Simulation summary

Compound	Space group	Case	Theory	Remark	Result	experiment
lime (CaO)	-	(110) surface plane, 8.6 Å thick	PBE	-	⟨d$_{NN}$⟩ 2.311 angstrom; film thickness (nucleus to nucleus) 6.606 angstrom; shortest interatomic contact 2.281 angstrom	-
Ga3P2As	I-4m2	(100) surface, 7.7 Å film	HSE06@PBE	-	EA 3.83 eV	-
NiAg	P-6m2	-	r2SCAN	doubtful	density of electronic states g(E) within roughly 0.2 eV on either side of the Fermi level 0.991 states/eV per atom; avg. Fermi velocity v$_{F}$ 3.246 10⁵ m/s; maximum spin magnetic moment on a single atom 0.402 Bohr magnetons	-
willemite-II Si$_{3}$N$_{4}$	-	-	GFN1-xTB (tight binding)	-	calculated maximum gap around the Fermi energy 4.602 eV; calculated energy gap between occupied and unoccupied states 4.602 eV	Si3N4 (amorphous): band gap = 5.0 eV (298 K)
rock-salt SnTe	No. 225	(001) surface plane, 9.4 Å thick	revPBE	-	ionisation energy 3.97 eV	-
ZnSiCS	No. 160	-	GLLB-SC	-	effective mass of electrons 0.34 m_0	-
NaPb	No. 123	(110) surface plane, 4.8 Å thick	PBEsol	-	density of electronic states g(E) within roughly 0.2 eV on either side of the Fermi level 0.758 states/eV per atom	-
Cu$_{2}$InGaO$_{4}$	No. 164	(11-20) surface plane, 7.8 Å thick	LDA	-	ionisation energy 5.00 eV	-
I-Cu2WS4	I-42m	sheet, 2 layers	rev-vdW-DF2	-	EA 4.33 eV	-
TiMo	Cmmm	(010) surface, 13.8 Å film	LDA	-	⟨d$_{NN}$⟩ 2.613 angstrom; film thickness (nucleus to nucleus) 11.47 angstrom; shortest interatomic contact 2.611 angstrom	-
In$_{5}$Ga$_{2}$Sb$_{7}$	No. 160	-	SevenNet-0 (machine-learned potential)	-	incompressibility 37 GPa	-
rhombohedral BiAlO3	R3c	-	PBEsol	-	enthalpy of formation -2.16 eV atom⁻¹	-
WS$_{2}$	-	free-standing 2D crystal	HSE06	-	ionisation energy 6.08 eV	-
IrCuAl$_{2}$	No. 123	-	WC	-	calculated E$_{g}$ 0.00 eV	-
Pt$_{4}$S$_{4}$Te$_{3}$Se	-	free-standing 2D crystal	optB88-vdW	doubtful: the cell and its end members may not have kept one structure	E$_{mix}$ (reference: PtSSe and PtSTe sheets of the same type) -0.983 meV/atom	-
CrAsBr	No. 160	-	PW91	doubtful: it includes the strain energy of another functional's geometry	enthalpy of formation -0.25 eV atom⁻¹	-
BaSrTi2O6	I4mm	-	PBEsol	-	effective mass of electrons 0.61 m_0	-
ordered In$_{0.5}$Ga$_{0.5}$S	No. 164	free-standing 2D crystal, 3-layer stack	PBE+D3(BJ)	doubtful	ionisation energy 5.84 eV	-
LiSnSb	No. 36	(100) surface plane, 4.3 Å thick	PBE	-	density of electronic states g(E) within roughly 0.2 eV on either side of the Fermi level 0.437 states/eV per atom	-
B2 AgY	-	(110) surface plane, 15.2 Å thick	r2SCAN	-	surface energy per unit area 1.08 J m⁻²	-
Ni	Fm-3m	(001) surface, 5.2 Å film	PBEsol	-	total magnetic moment per atom 0.71 Bohr magnetons per atom	-
Cd2SeTe	P3m1	-	r2SCAN	-	calculated E$_{g}$ 0.71 eV	-
ordered AlSe$_{0.75}$S$_{0.25}$	No. 156	neutral Se vacancy (VSe) (site 1 of 3), calculated in a cell of 32 atoms	r²SCAN+D3(BJ)	-	calculated maximum gap around the Fermi energy 0.896 eV; calculated energy gap between occupied and unoccupied states 0.896 eV	-
Lu$_{2}$AlGaO$_{6}$	No. 146	-	PBE	-	mass per unit volume 8.129 g/cm3; ⟨d$_{NN}$⟩ 1.986 angstrom; a 5.338 angstrom; unit cell dimension c 13.48 angstrom; mean interatomic distance between aluminum and its 6 nearest neighbouring atoms 1.943 angstrom; mean interatomic distance between gallium and its 6 nearest neighbouring atoms 2.028 angstrom	-